First-principles data

formula; space group; case; theory; remark; result
Th2S2SeH2; -; Bi_Se center in a sheet, site fraction 1/4; PET-OMat-S (machine-learned potential); -; substitution energy 3.01 eV
(10-10) CuPd6AuSn4 surface; P-3m1; slab thickness = 3.9 Å; DFT-HSE06; -; vacuum work function 4.52 eV
NiCu2Al; I-4m2; V_Cu^0 center (site 1 of 2), supercell size: 32 atoms; rMS-RPBEl; -; density of states within about 0.4 eV of the Fermi energy 0.405 states/eV per atom
BiIn3Se6; P21/m; Hf substituting for Bi, 1 in 4; SCAN+rVV10; doubtful: it includes the strain energy of another functional's geometry; substitution energy -2.53 eV
(1 0 0) BaVNiAs2 surface; I-4m2; slab thickness = 7.9 Å; DFT-PBEsol; -; magnetic moment 0.20 μB/atom
Mg3Si2; P4/mbm; As_Si center, site fraction 1/16; DFT-PBEsol; -; density of states within about 0.4 eV of the Fermi energy 0.313 states/eV per atom
Fe4Rh5Zn; P4/mmm; (101) surface, 11.6 Å film; DFT-HSE06; -; magnetic moment 1.85 μB/atom
RhCo4; R-3m; -; DFT-r2SCAN; -; magnetic moment 1.62 μB/atom
MgZnSi2P4; I-4; As_P center, site fraction 1/16; DFT-PBEsol; -; substitution energy 0.31 eV
Pd4Cd3Ag2; Immm; -; MACE-MPA-0 (machine-learned potential); -; bulk modulus B0 99 GPa
Ga6NP3As2; Pm; Ga_P^0 center (site 3 of 3), pure-element reservoirs, 24-atom supercell; MS1; doubtful: it includes the strain energy of another functional's geometry; formation enthalpy 2.06 eV
ZrTi2WC4; C2/m; -; HISS; -; density of states within about 0.4 eV of the Fermi energy 0.226 states/eV per atom
IrZnIn2; P63/mmc; (11-20) surface, 11.1 Å film; DFT-r2SCAN; -; "mean nearest-neighbour distance 2.666 Å; slab thickness between the outermost nuclei 9.338 Å; shortest interatomic distance d_min 2.475 Å"
(1 1 0) Ca2CdAsBi surface; Cmc21; slab thickness = 8.6 Å; r2SCAN+D3(BJ)-ATM; -; γ_surf 0.91 J/m2
Cs4RuO4; -; (010) thin film, ca. 13 Å thick, in the ordered crystal's own setting; HISS; -; electron affinity χ 2.60 eV
Ta2TiCr3P3; Amm2; -; DFT-PBEsol; -; average volume per atom 12.8 Å³ per atom